- Ga2LiNaSe4 [No. 20], +1.5% strain along [010], no Poisson relaxation: B3LYP computed energy gap 3.13 eV
- chalcopyrite copper gallium diselenide: r2SCAN lowest optical-branch frequency at the BZ center (negative for an imaginary mode) 65.43 1/cm
- ThSbS [P4/nmm]: SevenNet-0 (machine-learned potential) (remark: without LO-TO splitting) maximum zone-center phonon frequency (no LO-TO splitting) 252 1/cm
- InYTe2Cl2, 2D sheet, in-plane ε_xx = ε_yy = +2.4%: HSE06 (remark: doubtful) electron affinity (EA) 3.65 eV